tetragonal Co2ZrSi2 in I4/mmm, #139, averaged over orientations, single crystal with fully diffuse surfaces; RPBE + a Boltzmann size-effect model (remark: not checked against measurements; its bulk resistivity comes from a calculation that missed its lab check); thin-film resistivity at 295 K and 5 nm thickness 29.5 μΩ cm; thin-film resistivity at 295 K and 10 nm thickness 22.6 μΩ cm; thin-film resistivity at 295 K and 20 nm thickness 18.9 μΩ cm; thin-film resistivity at 295 K and 50 nm thickness 16.7 μΩ cm
zinc-blende gallium arsenide in F-43m, #216, germanium atom occupying an arsenic lattice site (Ge_As); HSE; shortest Ge–Ga bond length, q = 0 2.40 angstrom; germanium displacement from the lattice site in the 0 charge state 0.02 angstrom
m-ZrO2(-111) fluorinated to 18.0 F per nm², reaction ZrCl3* + F* + SiCl4(g) → ZrCl4* + SiFCl3(g) at a top Zr atom (originally bonded to already come out onto the surface, 6.4 Å from its site, and has 6 F), in a rebuilt form of the surface, 1.33 nm² cell; HSE06-D3(BJ)//r2SCAN+rVV10 (remark: not checked against measurements; a state may be metastable; the surface has many rebuilt forms, and lower ones may exist; the surface is metastable, as it has a lower form); reaction energy for uptake of the ligand -0.07 eV
one indium atom on an unsupported 1T-phase PtSe2 monolayer with one selenium vacancy on the upper side, at its deepest site; r2SCAN+rVV10; height relative to the layer mid-plane (negative below) 1.71 angstrom; q_Bader(In) 0.71 e; site-projected moment of In (Hirshfeld scheme) 0.57 μB; M_tot 3 μB; closest In–Pt distance 2.74 angstrom
hydroxylated m-ZrO2(-111), bridging OH coverage 4.5 nm⁻², tricarbonyl(trimethylenemethane)ruthenium adsorbed on a full inhibitor layer of acetic acid (bound by AcOH + OH* → C2H3O2* + H2O; 4.5 per nm²), less one molecule per cell,, 1.33 nm² cell, gas at 10 Pa; transition-state theory on optB88-vdW//r2SCAN+rVV10 (remark: not checked against measurements; with estimated vibrations); log₁₀ of the equilibrium fractional surface coverage of the undissociated molecule at 250 °C, reactions excluded -4.5
gaseous RhC8ClH12, the monomer of Rh2(cod)2Cl2, from the crystal with space group P21/c, 4 formula units per primitive cell; rev-vdW-DF2; permanent dipole moment 4.99 D
reaction Mo(CH2CHCH2)Cp(CO)* → Mo(CH2CHCH2)(CO)* + (Cp)* on Mo(110); rev-vdW-DF2 (remark: DFT didn't follow the whole path); length of the breaking Mo-C bond in the transition state 2.33 angstrom; magnitude of the TS imaginary frequency with the slab atoms held fixed 90 cm^-1; net Bader charge of the adsorbate at the transition state -1.86 e; change in forward activation energy on including zero-point energy -0.10 eV
gas-phase reaction Bi(vinyl)3 → Bi(vinyl)2 + vinyl; PBE0-D3(BJ) (remark: not checked against measurements); BDE at 298 K 227.5 kJ mol⁻¹; entropy of reaction, ΔS_rxn (T = 298 K, P = 1 bar) 184 J/(mol K)
a-InGaZnO4 obtained at a quenching rate of 3 K ps⁻¹, O atom (bonded to 1 In and 2 Ga; 2.62 Å from the defect) at an O vacancy holding one H (charge -1; as H on metal; the missing O was bonded to 3 In; nearest metals In at 1.9 Å, In at 1.9 Å, In at 2.0 Å, Zn at 2.9 Å and Ga at 3.5 Å); HSE06 on r2SCAN geometries (remark: such values missed their lab check; a learned potential made the glass; metals trap two of the electrons, and in HSE06 such forms are almost never as stable as charge +1; includes a lasting rearrangement of the glass); C_Q (e²qQ/h) of ¹⁷O 5.54 MHz
wurtzite Al0.67Sc0.33N co-doped with Ti on 4.17% of cation sites and C on 4.17% of anion sites, stress-free, one quasi-random Al30Sc16Ti2C2N46 cell; HSE (remark: the same calculation in r2SCAN+rVV10 missed its lab check); in-plane optical dielectric constant (perpendicular to c) 5.00; high-frequency dielectric constant parallel to the c axis 5.23
gas-phase dissociation InMeCl2⁺ → InCl2⁺ + CH3; ωB97M-V//ωB97X-D3(BJ) (remark: not checked against measurements); fragmentation energy at 0 K 0.91 eV
diamond cubic silicon in Fd-3m, #227, complex of bismuth at a substitutional site and the nitrogen interstitial (Bi_Si–N_i), charge 0, Cs symmetry, local vibrational mode: the 2nd highest of 3; r²SCAN; harmonic wavenumber shift Δν for ¹⁵N-for-¹⁴N substitution at the defect's nitrogen atom -14.7 cm^-1; harmonic frequency shift on substituting ³⁰Si for ²⁸Si at a neighboring site 1.74 Å from the defect N atom -5.0 cm^-1
H_i defect in amorphous In-Zn oxide, cation ratio In:Zn = 1:3, charge 0, with H bonded to Zn at 1.71 Å, Zn at 2.13 Å, and 2.48 Å from the nearest O; r²SCAN (remark: a learned potential made the glass); net Bader charge of H -0.20 e
amorphous mixed oxide of indium, gallium and zinc in the atomic proportions 1:3:6, O atom (bonded to 4 Zn at 1.92 to 2.02 Å), defect-free, quenched sample 2; r2SCAN with semicore states (remark: such values missed their lab check; a learned potential made the glass); C_Q (e²qQ/h) of ¹⁷O 0.71 MHz
bulk ZnO (P63mc) in which zirconium occupies 6.25% of the zinc positions (impurity density 2.6×10²¹ cm⁻³), periodic array of neutral dopants, at the undoped r2SCAN lattice, no spin-orbit coupling; TASK on r2SCAN geometries (remark: the same calculation in HSE06 missed its lab check); calculated doping-induced band gap change between the host-like band edges -0.325 eV
RhAl in Pm-3m, B migration by the interstitial mechanism; PBEsol + harmonic transition-state theory on rescaled r2SCAN geometries and vibrations (remark: not checked against measurements; most of the impurity would be trapped at vacancies, so a measured diffusivity would be lower); common logarithm of the diffusion constant in m² s⁻¹ at 100 °C -14.1; common logarithm of the diffusion constant in m² s⁻¹ at 400 °C -10.7; common logarithm of the diffusion constant in m² s⁻¹ at 800 °C -9.1; Arrhenius activation energy E_a of diffusion at 400 °C 0.57 eV; log10 of the diffusion pre-exponential factor D_0 (m²/s) at 400 °C -6.4
otherwise H-covered Ge(110), band of the Ge-H stretch of GeH bonded to four Ge (one mode per cell) at the reacting site after the step GeH3* → GeH* + H2(g) (at two bonded surface atoms (Ge-GeH3 and Ge-H)), 1.4 nm² cell; r2SCAN+rVV10 (remark: the product may have lower forms); average interatomic distance in the bonds that stretch 1.547 angstrom; longitudinal Cartesian force constant between the bonded atoms 14.5 eV/Å²
the reaction CH2C* → CH2* + C* on Si-terminated Mo5Si3(110); harmonic transition-state theory on RPBE//rev-vdW-DF2 (remark: the barrier may be too low, as DFT didn't follow the whole path); 200 °C forward rate constant, log10(k/s⁻¹) -5.6; 300 °C forward rate constant, log10(k/s⁻¹) -2.3; 400 °C forward rate constant, log10(k/s⁻¹) -0.1; log10 of the reverse rate constant in s⁻¹ at 300 °C, per site at unit coverages 4.2
aqueous [Ni(C2H6NO)(H2O)4]⁺, octahedral, triplet, ligand bound by 1 alcohol O and 1 amine N; ligand, in any protonation state: ethanolamine; ωB97M-V/SMD//B3LYP-D4 with 12 explicit outer waters (remark: a structure keeps a stray imaginary mode); net intrinsic atomic orbital charge of the outer-sphere water molecules 0.13 e
amorphous In-Ga-Zn oxide (In:Ga:Zn = 2:1:1), O atom (bonded to 4 In; 3.12 Å from the defect) at an O vacancy (charge 0; the missing O was bonded to 2 In and 1 Ga; nearest metals In at 1.6 Å, In at 1.8 Å, In at 2.7 Å, Ga at 2.8 Å and Ga at 3.4 Å); HSE06 on r2SCAN geometries (remark: such values missed their lab check; a learned potential made the glass); C_Q (e²qQ/h) of ¹⁷O 1.88 MHz
(101) surface of α-cristobalite SiO2 with 4.9 F/nm², ligand transfer F* + HI → I* + HF, which hands I to a top Si atom (originally bonded to 3 O and 1 F), 1.63 nm² cell; rev-vdW-DF2//r2SCAN+rVV10 (remark: r2SCAN+rVV10 missed its lab check on barriers); energy barrier from the adsorbed state 1.83 eV; energy of the transition state relative to the isolated reactants 1.64 eV; transition-state energy relative to the adsorbed products 1.12 eV; overall activation barrier including product desorption (maximum energy increase from any state to a subsequent one) 1.83 eV
displacement of H2O from [Ru(H2O)6]³⁺ by C5H5N to form [Ru(C5H5N)(H2O)5]³⁺ in aqueous solution, ligand, in any protonation state: pyridine; r2SCAN-D4/SMD//B3LYP-D4 with 12 explicit outer waters (remark: the same calculation in ωB97M-V/SMD missed its lab check; the method's mean absolute error on like measurements is 1.9 log units); log10 K_assoc at T = 25 °C 8.9
gas-phase reaction ZrCp2Me2 + H2O → ZrCp2Me(OH) + CH4; ωB97M(2)//PBE0-D3(BJ) (remark: not checked against measurements); reaction enthalpy at 298 K -157.9 kJ mol⁻¹
reaction Ti(C6H6)2(g) + 6 AlH(CH3)2(g) → TiAl(s) + 5 Al(CH3)3(g) + 3/2 C6H6(g); RPBE//rev-vdW-DF2 (remark: this method missed its lab check, putting depositions too far uphill); ZPE-uncorrected reaction energy (electronic energies only) -5.12 eV; free energy change of the reaction at 200 °C, 1 bar of each gas -4.17 eV; free energy change of the reaction at 300 °C, 1 bar of each gas -4.09 eV; free energy change of the reaction at 400 °C, 1 bar of each gas -4.00 eV
amorphous Si3N4 film surface with NH2 and NH site densities of 4.3 and 4.3 nm⁻², respectively, reaction Mo(CO)6 → MoC6O6(NH2)* (in which the surface's Si-N bond parts, with what it took from the surface in brackets) at a full inhibitor layer of butylamine (bound by BuNH2 → C4H11N*; 1.7 per nm²), 1.16 nm² cell, gas at 10 Pa; transition-state theory on rev-vdW-DF2//r2SCAN+rVV10 (remark: not checked against measurements; its edge-sharing tetrahedra may be unusually reactive; one patch of a glass that a learned potential made; the slab has a lower form; with estimated vibrations); lg(k/s⁻¹) for the reaction starting from the adsorbed state, 250 °C -0.4
gas-phase reaction GaH2(vinyl) → GaH3 + C2H2; r2SCAN-D4//PBE0-D3(BJ) (remark: not checked against measurements); reaction enthalpy at 298 K 183.2 kJ mol⁻¹
the gas-phase reaction Ni(CO)3(py) → Ni(CO)3 + pyridine, py: pyridine; ωB97M-V//PBE0-D3(BJ) (remark: this method missed its lab check; unsure, as CCSD(T) disagrees); BDE at 298 K 63.3 kJ mol⁻¹; reaction free energy at 298 K and 1 bar 20 kJ mol⁻¹; reaction free energy at 500 K and 1 bar -12 kJ mol⁻¹; reaction free energy at 700 K and 1 bar -43 kJ mol⁻¹
hydroxylated monoclinic HfO2(-111), with 2.3 terminal OH and 2.3 bridging OH per nm², band of the C-F stretch of CF bonded to C and two F (mixed with the skeletal bend at C bonded to C and three F; one mode per cell) at the reacting site after the step OH* + CF3COOH → O2CCF3* + H2O, 1.3 nm² cell; r2SCAN+rVV10 (remark: such values missed their lab check in r2SCAN+rVV10; the product may have lower forms); harmonic wavenumber 1199 cm^-1; ω_harm (D in place of H) 1199 cm^-1
bare Co(0001) slab, surface Co atom (bonded to 9 Co, and to Cl of the adsorbate; 0.1 Å above the adsorbate-free surface's top heavy atom; one of 3 alike) beside reacted AlMe2Cl (split into CH3Al (on Co), CH3 (on Co) and Cl (on Co)), coverage 1.19 per nm²; r2SCAN ΔSCF on r2SCAN+rVV10 geometries (remark: its lab check passed, but had no case like this; its calibration, in a metal, may not carry over; other products may be lower; about the mean of a spin-split line); Fermi-referenced Co 2p3/2 XPS binding energy calibrated to a single measured peak 778.27 eV
antipolar orthorhombic (Pbca) HfO2 with In on 6.25% of the cation sites and Nb on 6.25% of the cation sites, stress-free, one quasi-random Hf28In2Nb2O64 cell; r²SCAN (remark: not checked against measurements); ΔE vs. Pca2_1 -12.3 meV per formula unit
amorphous mixed oxide of indium, gallium and zinc in the atomic proportions 4:2:3, O atom (bonded to 2 In and 1 Ga at 1.82 to 2.11 Å), defect-free, quenched sample 2; HSE06 on r2SCAN geometries (remark: such values missed their lab check; a learned potential made the glass); C_Q (e²qQ/h) of ¹⁷O 4.21 MHz
an extra Sc atom in amorphous SiO2, Fermi level at mid-gap; r2SCAN+rVV10 on r2SCAN geometries (remark: not checked against measurements; a learned potential made the glass); most stable charge state 1 e